Computed values

With r2SCAN, we obtain for an unsupported 1.16-nm-thick nanosheet with (110) faces, made of Ta2Si (I4/mcm) (11 atomic layers, both faces Ta-terminated and cut 0.75 Å above the next Si layer, 300 K, current along [001]) (remark: not checked against measurements) a conductance per unit width in the ballistic limit (Fermi energy shifted by -0.2 eV) of 9.23 G₀/nm, a conductance per unit width in the ballistic limit (Fermi energy shifted by -0.1 eV) of 9.90 G₀/nm, a conductance per unit width in the ballistic limit (Fermi energy shifted by +0.1 eV) of 9.73 G₀/nm and a conductance per unit width in the ballistic limit (Fermi energy shifted by +0.2 eV) of 9.51 G₀/nm.